* tetragonal ordered Hf0.25Zr0.75O2 [I-42m]: MACE-MPA-0 (machine-learned potential) E_form -3.54 eV/atom